TcSrAsF (space group #129) / r2SCAN / ρ 6.27 g/cc / energy relative to competing phases 0 meV per atom / crystal binding energy relative to isolated atoms 4.95 eV/atom / DOS(EF) 0.28 per eV per atom
Dy2SiTe (space group #166) / PBEsol (remark: 4f moments left out) / net spin moment 0.00 μB/atom
AlBe8Fe3 (space group #122) / r2SCAN / largest atomic magnetic moment 2.56 Bohr magnetons / magnetisation μ0M 0.61 T / magnitude of the spin polarisation of the Fermi-level density of states 34 % / energy of the lowest non-ferromagnetic order relative to the ferromagnetic state 20 meV per magnetic atom
ScRb2Cl5 (space group #123) / r2SCAN+rVV10 / ΔHf -2.44 eV/atom
Cs3SeS2 (space group #10) / r2SCAN+rVV10 / net spin moment 0.00 μB/atom
UPa3Sb5 (space group #193) / PBE / net spin moment 0.72 μB/atom
NpBa2FrO6 (space group #2), no spin / r2SCAN / ΔHf -2.82 eV/atom
PdMnRb2Br6 (space group #127) / r2SCAN+U+rVV10 / net spin moment 0.00 μB/atom